DFT results

- amorphous indium zinc oxide with an atomic In:Zn ratio of 2:1, In atom (bonded to 5 O at 2.03 to 2.23 Å), pristine structure from quench run 5: r2SCAN with semicore states (remark: such values missed their lab check, which had only other elements; a learned potential made the glass) quadrupole coupling C_Q of ¹¹⁵In -239 MHz
- amorphous indium zinc oxide with an atomic In:Zn ratio of 5:1, In atom (neighbours O at 2.05, 2.07 and 2.18 Å; H at 1.86 and 1.88 Å; nearest metal In at 3.27 Å; 1.78 Å from the defect) at an O vacancy holding two H (charge 0; as two H on metals; the missing O was bonded to 3 In; nearest metals In at 1.8 Å, In at 2.2 Å, In at 2.3 Å, In at 3.1 Å and In at 3.3 Å): LAK on r2SCAN geometries (remark: such values missed their lab check, which had only other elements; a learned potential made the glass; includes a lasting rearrangement of the glass) quadrupole coupling C_Q of ¹¹⁵In 185 MHz, field-gradient asymmetry η 0.18
- amorphous In-Ga-Zn oxide (In:Ga:Zn = 3:1:1), In atom (bonded to 5 O; 3.92 Å from the defect) at an O vacancy holding two H (charge +2; as one H on metal and a hydroxyl; the missing O was bonded to 1 In and 2 Ga; nearest metals Ga at 1.9 Å, Ga at 2.2 Å, In at 2.8 Å, In at 3.4 Å and In at 3.5 Å): LAK on r2SCAN geometries (remark: such values missed their lab check, which had only other elements; a learned potential made the glass; the sign means little, as η is near 1) quadrupole coupling C_Q of ¹¹⁵In 230 MHz
- amorphous indium gallium oxide with an atomic In:Ga ratio of 3:1, In atom (bonded to 6 O; to 5 O without the defect; 3.88 Å from the defect) at interstitial H (charge -1; as H on metal; nearest metals In at 1.8 Å, In at 2.3 Å, Ga at 2.4 Å, Ga at 2.6 Å and Ga at 2.9 Å): r2SCAN (remark: such values missed their lab check, which had only other elements; a learned potential made the glass; it may ionize in a larger cell; usually not the lowest form at this charge; the sign means little, as η is near 1) quadrupole coupling C_Q of ¹¹⁵In 190 MHz, field-gradient asymmetry η 0.94
- amorphous indium gallium oxide with an atomic In:Ga ratio of 2:1, In atom (bonded to 7 O at 2.10 to 2.44 Å), pristine structure from quench run 8: LAK on r2SCAN geometries (remark: such values missed their lab check, which had only other elements; a learned potential made the glass) quadrupole coupling C_Q of ¹¹⁵In -194 MHz
- amorphous form of In₂O₃, In atom (bonded to 6 O; 3.17 Å from the defect) at interstitial H (charge -1; as a hydroxyl; nearest metals In at 2.6 Å, In at 2.7 Å, In at 2.9 Å, In at 3.2 Å and In at 3.2 Å): LAK on r2SCAN geometries (remark: such values missed their lab check, which had only other elements; a learned potential made the glass; metals trap two of the electrons, and in HSE06 such forms are almost never as stable as charge +1; includes a lasting rearrangement of the glass) quadrupole coupling C_Q of ¹¹⁵In -132 MHz